Simulation summary

Task: estimate the r2SCAN+rVV10 result for melt-quenched amorphous hafnium aluminum oxynitride (Hf0.72Al0.28O0.744N0.744) (remark: a learned potential made the glass).
Answer: mean Born effective charge (BEC) on aluminum atoms 2.92 e, mean Born effective charge (BEC) on hafnium atoms 4.76 e, mean Born effective charge (BEC) on nitrogen atoms -3.13 e and mean Born effective charge (BEC) on oxygen atoms -2.56 e

Task: estimate the r2SCAN+rVV10 result for amorphous Ta52Bi35Ge13 oxide (remark: a learned potential made the glass).
Answer: mean Born effective charge (BEC) on bismuth atoms 4.37 e, mean Born effective charge (BEC) on germanium atoms 3.90 e, mean Born effective charge (BEC) on oxygen atoms -2.48 e and mean Born effective charge (BEC) on tantalum atoms 6.05 e

Task: estimate the r2SCAN+rVV10 result for melt-quenched amorphous boron-nitrogen-hydrogen (47 at.% B, 41 at.% N and 12 at.% H, density 2.816 g/cm³) (remark: a learned potential made the glass; the glass is under strong stress).
Answer: mean Born effective charge (BEC) on boron atoms 1.83 e, mean Born effective charge (BEC) on hydrogen atoms -0.07 e and mean Born effective charge (BEC) on nitrogen atoms -2.10 e

Q: What does r2SCAN+rVV10 give for amorphous Si89Ti11 oxide (remark: a learned potential made the glass)?
A: The mean Born effective charge (BEC) on oxygen atoms is -1.68 e, the mean Born effective charge (BEC) on silicon atoms is 3.32 e and the mean Born effective charge (BEC) on titanium atoms is 3.71 e.

Task: estimate the r2SCAN+rVV10 result for melt-quenched amorphous Nb0.39Si0.37Ge0.24O2.2 (remark: a learned potential made the glass; the cells have voids).
Answer: mean Born effective charge (BEC) on germanium atoms 3.62 e, mean Born effective charge (BEC) on niobium atoms 5.27 e, mean Born effective charge (BEC) on oxygen atoms -1.95 e and mean Born effective charge (BEC) on silicon atoms 3.65 e

Task: estimate the r2SCAN+rVV10 result for melt-quenched amorphous Ta0.64Zr0.2Ti0.16O2.32 (remark: a learned potential made the glass).
Answer: mean Born effective charge (BEC) on oxygen atoms -2.54 e, mean Born effective charge (BEC) on tantalum atoms 6.19 e, mean Born effective charge (BEC) on titanium atoms 4.98 e and mean Born effective charge (BEC) on zirconium atoms 5.53 e

Q: What does r2SCAN+rVV10 give for melt-quenched amorphous O-Ga-Zn (28.6 at.% Ga and 14.3 at.% Zn, balance O) (remark: a learned potential made the glass)?
A: The mean Born effective charge (BEC) on gallium atoms is 2.89 e, the mean Born effective charge (BEC) on oxygen atoms is -1.98 e and the mean Born effective charge (BEC) on zinc atoms is 2.12 e.

Task: estimate the r2SCAN+rVV10 result for melt-quenched amorphous B0.7Si0.16Al0.14O1.58 (remark: a learned potential made the glass; the cells have voids).
Answer: mean Born effective charge (BEC) on aluminum atoms 2.69 e, mean Born effective charge (BEC) on boron atoms 2.26 e, mean Born effective charge (BEC) on oxygen atoms -1.57 e and mean Born effective charge (BEC) on silicon atoms 3.23 e

Q: What does r2SCAN+rVV10 give for melt-quenched amorphous aluminum zirconium silicon oxynitride (Al0.7Zr0.24Si0.06O0.66N0.66) (remark: a learned potential made the glass)?
A: The mean Born effective charge (BEC) on aluminum atoms is 2.75 e, the mean Born effective charge (BEC) on nitrogen atoms is -2.63 e, the mean Born effective charge (BEC) on oxygen atoms is -2.27 e, the mean Born effective charge (BEC) on silicon atoms is 3.16 e and the mean Born effective charge (BEC) on zirconium atoms is 4.58 e.

Task: estimate the r2SCAN+rVV10 result for melt-quenched amorphous Se0.61S0.31Ge0.08 (remark: a learned potential made the glass).
Answer: mean Born effective charge (BEC) on germanium atoms 2.47 e, mean Born effective charge (BEC) on sulfur atoms -0.53 e and mean Born effective charge (BEC) on selenium atoms -0.05 e

Q: What does r2SCAN+rVV10 give for amorphous C51Si31H18 at 2.512 g/cm³ (remark: a learned potential made the glass)?
A: The mean Born effective charge (BEC) on carbon atoms is -1.54 e, the mean Born effective charge (BEC) on hydrogen atoms is -0.03 e and the mean Born effective charge (BEC) on silicon atoms is 2.53 e.

Task: estimate the r2SCAN+rVV10 result for amorphous Si93Ti7 oxide (remark: a learned potential made the glass; the cells have voids).
Answer: mean Born effective charge (BEC) on oxygen atoms -1.64 e, mean Born effective charge (BEC) on silicon atoms 3.26 e and mean Born effective charge (BEC) on titanium atoms 3.54 e

Task: estimate the r2SCAN+rVV10 result for melt-quenched amorphous Si0.5K0.3P0.12Na0.08O1.49 (remark: a learned potential made the glass).
Answer: mean Born effective charge (BEC) on potassium atoms 1.17 e, mean Born effective charge (BEC) on sodium atoms 1.08 e, mean Born effective charge (BEC) on oxygen atoms -1.56 e, mean Born effective charge (BEC) on phosphorus atoms 3.13 e and mean Born effective charge (BEC) on silicon atoms 3.00 e

Task: estimate the r2SCAN+rVV10 result for melt-quenched amorphous boron-nitrogen-hydrogen (45 at.% B, 29 at.% N and 26 at.% H, density 2.031 g/cm³) (remark: a learned potential made the glass).
Answer: mean Born effective charge (BEC) on boron atoms 1.31 e, mean Born effective charge (BEC) on hydrogen atoms -0.05 e and mean Born effective charge (BEC) on nitrogen atoms -2.01 e

Task: estimate the r2SCAN+rVV10 result for melt-quenched amorphous Al0.6Zr0.29Lu0.11O1.64 (remark: a learned potential made the glass).
Answer: mean Born effective charge (BEC) on aluminum atoms 2.90 e, mean Born effective charge (BEC) on lutetium atoms 3.65 e, mean Born effective charge (BEC) on oxygen atoms -2.13 e and mean Born effective charge (BEC) on zirconium atoms 4.74 e

Task: estimate the r2SCAN+rVV10 result for melt-quenched amorphous silicon aluminum hafnium oxynitride (Si0.4Al0.31Hf0.29O0.738N0.738) (remark: a learned potential made the glass).
Answer: mean Born effective charge (BEC) on aluminum atoms 2.84 e, mean Born effective charge (BEC) on hafnium atoms 4.48 e, mean Born effective charge (BEC) on nitrogen atoms -2.55 e, mean Born effective charge (BEC) on oxygen atoms -2.15 e and mean Born effective charge (BEC) on silicon atoms 3.26 e